Crystal; Case; Method; Remark; Result
a-GaZnO (Ga:Zn = 1:5); "Ga atom (bonded to 5 O; to 4 O without the defect; 3.93 Å from the defect) at interstitial H (charge +1; as a hydroxyl; nearest metals Zn at 2.3 Å, Zn at 2.4 Å, Zn at 2.4 Å, Ga at 2.6 Å and Zn at 3.1 Å)"; HSE06 on r²SCAN geometries; "such values missed their lab check; a learned potential made the glass; includes a lasting rearrangement of the glass"; C_Q (e²qQ/h) of ⁷¹Ga -22.2 MHz
amorphous In-Ga oxide (In:Ga = 1:2); "Ga atom (bonded to 4 O; to 5 O without the defect; 2.58 Å from the defect) at an O vacancy (charge +2; the missing O was bonded to 1 In and 2 Ga; nearest metals In at 2.4 Å, Ga at 2.5 Å, Ga at 2.6 Å, Ga at 2.8 Å and Ga at 3.2 Å)"; LAK on r²SCAN geometries; "such values missed their lab check; a learned potential made the glass; includes a lasting rearrangement of the glass; the sign means little, as η is near 1"; C_Q (e²qQ/h) of ⁷¹Ga -25.0 MHz
amorphous In-Ga-Zn oxide (In:Ga:Zn = 1:2:1); "Ga atom (bonded to 4 O; 3.53 Å from the defect) at interstitial H (charge +1; as a hydroxyl; nearest metals Ga at 2.5 Å, In at 2.7 Å, In at 3.0 Å, Zn at 3.0 Å and Ga at 3.1 Å)"; HSE06 on r²SCAN geometries; "such values missed their lab check; a learned potential made the glass"; C_Q (e²qQ/h) of ⁷¹Ga 8.7 MHz
a-InGaO (In:Ga = 3:1); "Ga atom (bonded to 5 O; 3.33 Å from the defect) at an O vacancy holding one H (charge +1; as H on metal; the missing O was bonded to 3 In; nearest metals In at 2.2 Å, In at 2.5 Å, In at 2.6 Å, In at 2.8 Å and Ga at 3.0 Å)"; r2SCAN meta-GGA; "such values missed their lab check; a learned potential made the glass"; "C_Q (e²qQ/h) of ⁷¹Ga 22.2 MHz; η_Q 0.88"
a-GaZnO (Ga:Zn = 2:1); "Ga atom (with a share of the trapped electrons; neighbours O at 1.87, 1.97 and 1.98 Å; nearest metal Zn at 2.60 Å; 1.54 Å from the defect) at an O vacancy with one H 2.0 Å away (charge -1; as H on metal; the missing O was bonded to 2 Ga and 2 Zn; the metals nearest to the vacant site are Ga at 1.5 Å, Zn at 1.6 Å, Ga at 2.0 Å, Zn at 2.7 Å and Zn at 2.8 Å)"; HSE06 on r²SCAN geometries; "such values missed their lab check; a learned potential made the glass; metals trap two of the electrons"; "C_Q (e²qQ/h) of ⁷¹Ga -26.7 MHz; η_Q 0.43"
Ga₂O₃ (amorphous); "Ga atom (bonded to 5 O; 3.09 Å from the defect) at interstitial H (charge -1; as a hydroxyl; nearest metals Ga at 2.5 Å, Ga at 2.5 Å, Ga at 2.8 Å, Ga at 2.9 Å and Ga at 3.1 Å)"; LAK on r²SCAN geometries; "such values missed their lab check; a learned potential made the glass; metals trap two of the electrons"; C_Q (e²qQ/h) of ⁷¹Ga 4.4 MHz
a-GaZnO (Ga:Zn = 5:1); "Ga atom (bonded to 4 O; 2.76 Å from the defect) at an O vacancy (charge +2; the missing O was bonded to 3 Ga; nearest metals Ga at 2.2 Å, Ga at 2.4 Å, Ga at 2.5 Å, Ga at 2.5 Å and Ga at 2.8 Å)"; r2SCAN meta-GGA; "such values missed their lab check; a learned potential made the glass; includes a lasting rearrangement of the glass"; "C_Q (e²qQ/h) of ⁷¹Ga 18.4 MHz; η_Q 0.82"
a-GaZnO (Ga:Zn = 1:1); "Ga atom (with a share of the trapped electrons; neighbours O at 1.86, 1.92 and 1.96 Å; nearest metal Zn at 2.44 Å; 3.38 Å from the defect) at interstitial H (charge -1; as a hydroxyl; nearest metals Zn at 2.2 Å, Zn at 2.3 Å, Ga at 2.4 Å, Ga at 2.5 Å and Zn at 2.6 Å)"; LAK on r²SCAN geometries; "such values missed their lab check; a learned potential made the glass; metals trap two of the electrons; includes a lasting rearrangement of the glass"; "C_Q (e²qQ/h) of ⁷¹Ga -27.4 MHz; η_Q 0.21"
amorphous In-Ga oxide (In:Ga = 2:1); "Ga atom (bonded to 4 O; 3.89 Å from the defect) at interstitial H (charge -1; as H on metal; nearest metals In at 1.8 Å, In at 2.0 Å, Ga at 2.4 Å, Ga at 3.3 Å and Ga at 3.6 Å)"; HSE06 on r²SCAN geometries; "such values missed their lab check; a learned potential made the glass; usually not the lowest form at this charge"; C_Q (e²qQ/h) of ⁷¹Ga 13.6 MHz
amorphous In-Ga-Zn-O (In:Ga:Zn = 3:2:1); Ga atom (bonded to 5 O at 1.84 to 2.13 Å), pristine, quenched model 3; r2SCAN meta-GGA; "such values missed their lab check; a learned potential made the glass"; "C_Q (e²qQ/h) of ⁷¹Ga -25.4 MHz; η_Q 0.28"
amorphous In-Ga-Zn-O (In:Ga:Zn = 2:1:2); Ga atom (bonded to 5 O at 1.88 to 2.05 Å), pristine, quenched model 6; HSE06 on r²SCAN geometries; "such values missed their lab check; a learned potential made the glass"; C_Q (e²qQ/h) of ⁷¹Ga -13.7 MHz
amorphous In-Ga-Zn oxide (In:Ga:Zn = 1:3:2); "Ga atom (bonded to 4 O; 3.20 Å from the defect) (the lower in coupling of 2 such) at an O vacancy holding one H (charge +1; as H on metal; the missing O was bonded to 3 Ga; nearest metals Ga at 1.8 Å, Ga at 1.8 Å, Ga at 3.3 Å, Ga at 3.4 Å and Ga at 3.4 Å)"; LAK on r²SCAN geometries; "such values missed their lab check; a learned potential made the glass"; C_Q (e²qQ/h) of ⁷¹Ga -18.9 MHz
amorphous In-Ga-Zn-O (In:Ga:Zn = 2:1:1); "Ga atom (bonded to 4 O; 3.58 Å from the defect) at an O vacancy holding one H (charge -1; as H on metal; the missing O was bonded to 1 In, 1 Ga and 1 Zn; nearest metals Ga at 1.5 Å, In at 1.9 Å, Zn at 2.4 Å, Ga at 3.4 Å and Ga at 3.6 Å)"; r2SCAN meta-GGA; "such values missed their lab check; a learned potential made the glass; it may ionize in a larger cell; metals trap two of the electrons, and in HSE06 such forms are almost never as stable as charge +1; the sign means little, as η is near 1"; "C_Q (e²qQ/h) of ⁷¹Ga -8.8 MHz; η_Q 0.93"
amorphous In-Ga-Zn-O (In:Ga:Zn = 1:4:1); "Ga atom (bonded to 3 O and 1 H; to 4 O without the defect; 1.48 Å from the defect) at an O vacancy holding one H (charge -1; as H on metal; the missing O was bonded to 2 Ga and 1 Zn; nearest metals Ga at 1.5 Å, Ga at 1.5 Å, Zn at 2.1 Å, Zn at 3.5 Å and Zn at 3.6 Å)"; LAK on r²SCAN geometries; "such values missed their lab check; a learned potential made the glass; metals trap two of the electrons, and in HSE06 such forms are almost never as stable as charge +1"; C_Q (e²qQ/h) of ⁷¹Ga 9.5 MHz
amorphous In-Ga-Zn oxide (In:Ga:Zn = 5:1:6); "Ga atom (bonded to 4 O; 2.67 Å from the defect) at interstitial H (charge +1; as a hydroxyl; nearest metals Zn at 2.4 Å, Zn at 2.4 Å, In at 2.6 Å, Ga at 2.7 Å and In at 2.9 Å)"; LAK on r²SCAN geometries; "such values missed their lab check; a learned potential made the glass"; C_Q (e²qQ/h) of ⁷¹Ga 7.7 MHz
a-InGaO (In:Ga = 1:1); Ga atom (bonded to 4 O at 1.83 to 1.89 Å), pristine, quenched model 5; HSE06 on r²SCAN geometries; "such values missed their lab check; a learned potential made the glass; the sign means little, as η is near 1"; C_Q (e²qQ/h) of ⁷¹Ga -12.4 MHz